First-principles data

With transition-state theory on PBEsol with r2SCAN+rVV10's prefactor, we obtain for an individual S atom on the (100) surface of Al (remark: the same calculation in r2SCAN+rVV10 missed its lab check on barriers) a site-to-site jump frequency per path along the easiest direction at 25 °C of 5.4e+08 s⁻¹, a site-to-site jump frequency per path along the easiest direction at 100 °C of 3.2e+09 s⁻¹, a site-to-site jump frequency per path along the easiest direction at 250 °C of 2.5e+10 s⁻¹ and a site-to-site jump frequency per path along the easiest direction at 400 °C of 7.6e+10 s⁻¹.
Calculations on a single Au adatom on Cu(111) under 3% of biaxial compression with transition-state theory on r2SCAN+rVV10 (remark: not checked against measurements; only a scale, as the barrier is under 3 kT) yield a site-to-site jump frequency per path along the easiest direction at 25 °C of 2.3e+11 s⁻¹, a site-to-site jump frequency per path along the easiest direction at 100 °C of 3.2e+11 s⁻¹, a site-to-site jump frequency per path along the easiest direction at 250 °C of 4.5e+11 s⁻¹ and a site-to-site jump frequency per path along the easiest direction at 400 °C of 5.5e+11 s⁻¹.
Calculations on an individual Pt atom on the (111) surface of Rh with transition-state theory on PBEsol (remark: the same calculation in r2SCAN+rVV10 missed its lab check on barriers) yield a site-to-site jump frequency per path along the easiest direction at 25 °C of 8.8e+08 s⁻¹, a site-to-site jump frequency per path along the easiest direction at 100 °C of 3.9e+09 s⁻¹, a site-to-site jump frequency per path along the easiest direction at 250 °C of 2.1e+10 s⁻¹ and a site-to-site jump frequency per path along the easiest direction at 400 °C of 5.5e+10 s⁻¹.
Calculations on an isolated Ag adatom on Ir(111) under 3% biaxial compressive strain with transition-state theory on PBEsol with r2SCAN+rVV10's prefactor (remark: not checked against measurements) yield a site-to-site jump frequency per path along the easiest direction at 25 °C of 2.6e+10 s⁻¹ and a site-to-site jump frequency per path along the easiest direction at 100 °C of 5.7e+10 s⁻¹.
Calculations on a single Au adatom on bare RuAl(110) with transition-state theory on r2SCAN+rVV10 with rev-vdW-DF2's prefactor (remark: this method missed its lab check on barriers; the program warned about an electronic state; the slab's magnetism may be an artefact) yield a site-to-site jump frequency per path along the easiest direction at 25 °C of 1.6e+07 s⁻¹, a site-to-site jump frequency per path along the easiest direction at 100 °C of 1.5e+08 s⁻¹, a site-to-site jump frequency per path along the easiest direction at 250 °C of 1.9e+09 s⁻¹ and a site-to-site jump frequency per path along the easiest direction at 400 °C of 7.9e+09 s⁻¹.
With transition-state theory on rev-vdW-DF2, we obtain for the V adatom on single-layer 1T-SnS$_2$ (remark: the same calculation in r2SCAN+rVV10 missed its lab check on barriers; the prefactor is assumed, and may be tenfold off) a site-to-site jump frequency per path along the easiest direction at 25 °C of 8.8e-13 s⁻¹, a site-to-site jump frequency per path along the easiest direction at 100 °C of 1.1e-07 s⁻¹, a site-to-site jump frequency per path along the easiest direction at 250 °C of 0.075 s⁻¹ and a site-to-site jump frequency per path along the easiest direction at 400 °C of 140 s⁻¹.
Calculations on a single Ta adatom on Au(111) under 1.5% of biaxial tension with transition-state theory on r2SCAN+rVV10 (remark: not checked against measurements; the adatom is metastable, as it's lower once it enters or rearranges the surface; the prefactor is assumed, and may be tenfold off) yield a site-to-site jump frequency per path along the easiest direction at 25 °C of 2.3e+10 s⁻¹, a site-to-site jump frequency per path along the easiest direction at 100 °C of 8.8e+10 s⁻¹ and a site-to-site jump frequency per path along the easiest direction at 250 °C of 4.5e+11 s⁻¹.
With transition-state theory on rev-vdW-DF2, we obtain for an individual Y adatom on monolayer graphene (remark: the same calculation in r2SCAN+rVV10 missed its lab check on barriers; assumes that the spin changes freely along the path; the prefactor is assumed, and may be tenfold off) a site-to-site jump frequency per path along the easiest direction at 25 °C of 3e+08 s⁻¹, a site-to-site jump frequency per path along the easiest direction at 100 °C of 2.8e+09 s⁻¹, a site-to-site jump frequency per path along the easiest direction at 250 °C of 3.8e+10 s⁻¹ and a site-to-site jump frequency per path along the easiest direction at 400 °C of 1.7e+11 s⁻¹.
Calculations on an individual Pd atom on the (0001) surface of Zn with transition-state theory on RPBE with r2SCAN+rVV10's prefactor (remark: the same calculation in r2SCAN+rVV10 missed its lab check on barriers; only a scale, as the barrier is under 3 kT) yield a site-to-site jump frequency per path along the easiest direction at 25 °C of 1.1e+12 s⁻¹, a site-to-site jump frequency per path along the easiest direction at 100 °C of 1.3e+12 s⁻¹, a site-to-site jump frequency per path along the easiest direction at 250 °C of 1.5e+12 s⁻¹ and a site-to-site jump frequency per path along the easiest direction at 400 °C of 1.6e+12 s⁻¹.
With transition-state theory on r2SCAN+rVV10, we obtain for an individual Cr atom on the (100) surface of W (remark: this method missed its lab check on barriers; functionals disagree on its spin; the slab's magnetism may be an artefact) a site-to-site jump frequency per path along the easiest direction at 25 °C of 5.7 s⁻¹, a site-to-site jump frequency per path along the easiest direction at 100 °C of 1400 s⁻¹, a site-to-site jump frequency per path along the easiest direction at 250 °C of 780000 s⁻¹ and a site-to-site jump frequency per path along the easiest direction at 400 °C of 2.5e+07 s⁻¹.
With transition-state theory on RPBE with r2SCAN+rVV10's prefactor, we obtain for an isolated Ti adatom on Ta(110) under 1.5% biaxial compressive strain (remark: not checked against measurements; functionals disagree on its spin) a site-to-site jump frequency per path along the easiest direction at 25 °C of 7e+08 s⁻¹, a site-to-site jump frequency per path along the easiest direction at 100 °C of 3.5e+09 s⁻¹, a site-to-site jump frequency per path along the easiest direction at 250 °C of 2.1e+10 s⁻¹ and a site-to-site jump frequency per path along the easiest direction at 400 °C of 5.8e+10 s⁻¹.
Calculations on a single Ru adatom on Pt(111) under 3% of biaxial compression with transition-state theory on RPBE with r2SCAN+rVV10's prefactor (remark: not checked against measurements) yield a site-to-site jump frequency per path along the easiest direction at 25 °C of 6.4e+09 s⁻¹, a site-to-site jump frequency per path along the easiest direction at 100 °C of 2.1e+10 s⁻¹ and a site-to-site jump frequency per path along the easiest direction at 250 °C of 8.3e+10 s⁻¹.
With transition-state theory on r2SCAN+rVV10, we obtain for an isolated Au adatom on F-terminated TiN(111) (a full F monolayer in place of the next N layer) (remark: this method missed its lab check on barriers; the adatom is metastable, as it's lower once it enters or rearranges the surface; a lower route may have been missed; an idealized termination; only a scale, as the barrier is under 3 kT) a site-to-site jump frequency per path along the easiest direction at 400 °C of 7.1e+10 s⁻¹.
Calculations on a single Pt adatom on Co(0001) under 1.5% of biaxial compression with transition-state theory on RPBE (remark: not checked against measurements; only a scale, as the barrier is under 3 kT) yield a site-to-site jump frequency per path along the easiest direction at 250 °C of 8.3e+10 s⁻¹ and a site-to-site jump frequency per path along the easiest direction at 400 °C of 1.6e+11 s⁻¹.
Calculations on a single Zn adatom on Mo(211) with transition-state theory on r2SCAN+rVV10 (remark: this method missed its lab check on barriers; the program warned about an electronic state; the slab's magnetism may be an artefact) yield a site-to-site jump frequency per path along the easiest direction at 25 °C of 3.3e+06 s⁻¹, a site-to-site jump frequency per path along the easiest direction at 100 °C of 4.9e+07 s⁻¹, a site-to-site jump frequency per path along the easiest direction at 250 °C of 1.1e+09 s⁻¹ and a site-to-site jump frequency per path along the easiest direction at 400 °C of 6e+09 s⁻¹.
With transition-state theory on r2SCAN+rVV10, we obtain for a single Co adatom on one-layer MoSe$_2$ (remark: this method missed its lab check on barriers; assumes that the spin changes freely along the path) a site-to-site jump frequency per path along the easiest direction at 25 °C of 130 s⁻¹, a site-to-site jump frequency per path along the easiest direction at 100 °C of 25000 s⁻¹, a site-to-site jump frequency per path along the easiest direction at 250 °C of 1.1e+07 s⁻¹ and a site-to-site jump frequency per path along the easiest direction at 400 °C of 3.1e+08 s⁻¹.
With transition-state theory on r2SCAN+rVV10 with PBEsol's prefactor, we obtain for an individual B atom on the (0001) surface of Hf (remark: this method missed its lab check on barriers; the slab's magnetism may be an artefact) a site-to-site jump frequency per path along the easiest direction at 25 °C of 1100 s⁻¹, a site-to-site jump frequency per path along the easiest direction at 100 °C of 110000 s⁻¹, a site-to-site jump frequency per path along the easiest direction at 250 °C of 2.2e+07 s⁻¹ and a site-to-site jump frequency per path along the easiest direction at 400 °C of 4.2e+08 s⁻¹.
With transition-state theory on rev-vdW-DF2 with r2SCAN+rVV10's prefactor, we obtain for an isolated Mn adatom on F-covered Si(111) (F bound 1:1 to the top-layer Si atoms) (remark: the same calculation in r2SCAN+rVV10 missed its lab check on barriers; functionals disagree on its spin; an idealized termination) a site-to-site jump frequency per path along the easiest direction at 25 °C of 3.4e+09 s⁻¹, a site-to-site jump frequency per path along the easiest direction at 100 °C of 1.2e+10 s⁻¹ and a site-to-site jump frequency per path along the easiest direction at 250 °C of 5.4e+10 s⁻¹.
Calculations on the Si adatom on single-layer 1T-ZrS$_2$ with transition-state theory on HSE06//r2SCAN+rVV10 with r2SCAN+rVV10's prefactor (remark: the same calculation in r2SCAN+rVV10 missed its lab check on barriers; the program warned about an electronic state; may depend on the cell and k-mesh) yield a site-to-site jump frequency per path along the easiest direction at 25 °C of 790 s⁻¹, a site-to-site jump frequency per path along the easiest direction at 100 °C of 75000 s⁻¹, a site-to-site jump frequency per path along the easiest direction at 250 °C of 1.3e+07 s⁻¹ and a site-to-site jump frequency per path along the easiest direction at 400 °C of 2.4e+08 s⁻¹.
Calculations on an individual Sb atom on the (10$\bar{1}$0) surface of Ru with transition-state theory on RPBE with PBEsol's prefactor (remark: the same calculation in r2SCAN+rVV10 missed its lab check on barriers; the program warned about an electronic state; the slab's magnetism may be an artefact; the prefactor is assumed, and may be tenfold off) yield a site-to-site jump frequency per path along the easiest direction at 25 °C of 1.3e+06 s⁻¹, a site-to-site jump frequency per path along the easiest direction at 100 °C of 2.3e+07 s⁻¹, a site-to-site jump frequency per path along the easiest direction at 250 °C of 6e+08 s⁻¹ and a site-to-site jump frequency per path along the easiest direction at 400 °C of 3.7e+09 s⁻¹.
With transition-state theory on rev-vdW-DF2 with r2SCAN+rVV10's prefactor, we obtain for Nb_1 on clean GaN(10$\bar{1}$0) (remark: the same calculation in r2SCAN+rVV10 missed its lab check on barriers; the adatom is metastable, as it's lower once it enters or rearranges the surface; assumes that the spin changes freely along the path) a site-to-site jump frequency per path along the easiest direction at 25 °C of 3e-14 s⁻¹, a site-to-site jump frequency per path along the easiest direction at 100 °C of 6.5e-09 s⁻¹, a site-to-site jump frequency per path along the easiest direction at 250 °C of 0.0078 s⁻¹ and a site-to-site jump frequency per path along the easiest direction at 400 °C of 18 s⁻¹.
Calculations on a single Ti adatom on Ti(0001) under 3% biaxial tensile strain with transition-state theory on r2SCAN+rVV10 with PBEsol's prefactor (remark: not checked against measurements) yield a site-to-site jump frequency per path along the easiest direction at 25 °C of 1.4e+08 s⁻¹, a site-to-site jump frequency per path along the easiest direction at 100 °C of 8.7e+08 s⁻¹, a site-to-site jump frequency per path along the easiest direction at 250 °C of 7.2e+09 s⁻¹ and a site-to-site jump frequency per path along the easiest direction at 400 °C of 2.3e+10 s⁻¹.
With transition-state theory on RPBE with rev-vdW-DF2's prefactor, we obtain for an isolated Zr adatom on clean β-Mo$_2$N(001) (remark: the same calculation in r2SCAN+rVV10 missed its lab check on barriers) a site-to-site jump frequency per path along the easiest direction at 25 °C of 21 s⁻¹, a site-to-site jump frequency per path along the easiest direction at 100 °C of 3200 s⁻¹, a site-to-site jump frequency per path along the easiest direction at 250 °C of 1e+06 s⁻¹ and a site-to-site jump frequency per path along the easiest direction at 400 °C of 2.4e+07 s⁻¹.
With transition-state theory on r2SCAN+rVV10, we obtain for Hf_1 on clean TiC(100) (remark: this method missed its lab check on barriers) a site-to-site jump frequency per path along the easiest direction at 25 °C of 180 s⁻¹, a site-to-site jump frequency per path along the easiest direction at 100 °C of 25000 s⁻¹, a site-to-site jump frequency per path along the easiest direction at 250 °C of 7e+06 s⁻¹ and a site-to-site jump frequency per path along the easiest direction at 400 °C of 1.6e+08 s⁻¹.
Calculations on a single Ti adatom on monolayer h-BN under 3% of biaxial tension with transition-state theory on r2SCAN+rVV10 (remark: this method missed its lab check on barriers) yield a site-to-site jump frequency per path along the easiest direction at 25 °C of 2.9e+08 s⁻¹, a site-to-site jump frequency per path along the easiest direction at 100 °C of 2.1e+09 s⁻¹, a site-to-site jump frequency per path along the easiest direction at 250 °C of 2e+10 s⁻¹ and a site-to-site jump frequency per path along the easiest direction at 400 °C of 6.8e+10 s⁻¹.
With transition-state theory on r2SCAN+rVV10 with RPBE's prefactor, we obtain for an individual Rh atom on the (111) surface of Ni (remark: this method missed its lab check on barriers; only a scale, as the barrier is under 3 kT) a site-to-site jump frequency per path along the easiest direction at 25 °C of 2.2e+11 s⁻¹ and a site-to-site jump frequency per path along the easiest direction at 100 °C of 3.4e+11 s⁻¹.
With transition-state theory on HSE06//r2SCAN+rVV10 with r2SCAN+rVV10's prefactor, we obtain for an isolated V atom on a single WS$_2$ layer (remark: the same calculation in r2SCAN+rVV10 missed its lab check on barriers) a site-to-site jump frequency per path along the easiest direction at 25 °C of 870000 s⁻¹, a site-to-site jump frequency per path along the easiest direction at 100 °C of 2.3e+07 s⁻¹, a site-to-site jump frequency per path along the easiest direction at 250 °C of 9.5e+08 s⁻¹ and a site-to-site jump frequency per path along the easiest direction at 400 °C of 7.5e+09 s⁻¹.
With transition-state theory on r2SCAN+rVV10, we obtain for an individual Cl atom on the (110) surface of Ag (remark: this method missed its lab check on barriers; only a scale, as the barrier is under 3 kT) a site-to-site jump frequency per path along the easiest direction at 25 °C of 1.1e+11 s⁻¹, a site-to-site jump frequency per path along the easiest direction at 100 °C of 1.2e+11 s⁻¹, a site-to-site jump frequency per path along the easiest direction at 250 °C of 1.4e+11 s⁻¹ and a site-to-site jump frequency per path along the easiest direction at 400 °C of 1.6e+11 s⁻¹.
With transition-state theory on PBEsol with r2SCAN+rVV10's prefactor, we obtain for the Pd adatom on single-layer 1T-PtSe$_2$ (remark: the same calculation in r2SCAN+rVV10 missed its lab check on barriers) a site-to-site jump frequency per path along the easiest direction at 25 °C of 7.7e+07 s⁻¹, a site-to-site jump frequency per path along the easiest direction at 100 °C of 5.7e+08 s⁻¹, a site-to-site jump frequency per path along the easiest direction at 250 °C of 5.5e+09 s⁻¹ and a site-to-site jump frequency per path along the easiest direction at 400 °C of 1.9e+10 s⁻¹.
Calculations on Zn adatom on θ-TaN(0001) with 1 ML NH at the next N sites with transition-state theory on RPBE (remark: the same calculation in r2SCAN+rVV10 missed its lab check on barriers; the program warned about an electronic state; an idealized termination; the prefactor is assumed, and may be tenfold off; only a scale, as the barrier is under 3 kT) yield a site-to-site jump frequency per path along the easiest direction at 25 °C of 6.2e+12 s⁻¹, a site-to-site jump frequency per path along the easiest direction at 100 °C of 7.8e+12 s⁻¹, a site-to-site jump frequency per path along the easiest direction at 250 °C of 1.1e+13 s⁻¹ and a site-to-site jump frequency per path along the easiest direction at 400 °C of 1.4e+13 s⁻¹.
With transition-state theory on HSE06//r2SCAN+rVV10 with r2SCAN+rVV10's prefactor, we obtain for a single Au adatom on bare monoclinic ZrO2(-111) (remark: the same calculation in r2SCAN+rVV10 missed its lab check on barriers) a site-to-site jump frequency per path along the easiest direction at 25 °C of 6.4e+07 s⁻¹, a site-to-site jump frequency per path along the easiest direction at 100 °C of 5.1e+08 s⁻¹, a site-to-site jump frequency per path along the easiest direction at 250 °C of 5.4e+09 s⁻¹ and a site-to-site jump frequency per path along the easiest direction at 400 °C of 2e+10 s⁻¹.
Calculations on an individual Y atom on the (100) surface of Pd with transition-state theory on RPBE with PBEsol's prefactor (remark: the same calculation in r2SCAN+rVV10 missed its lab check on barriers; the program warned about an electronic state; the slab's magnetism may be an artefact) yield a site-to-site jump frequency per path along the easiest direction at 25 °C of 15 s⁻¹, a site-to-site jump frequency per path along the easiest direction at 100 °C of 2700 s⁻¹, a site-to-site jump frequency per path along the easiest direction at 250 °C of 960000 s⁻¹ and a site-to-site jump frequency per path along the easiest direction at 400 °C of 2.5e+07 s⁻¹.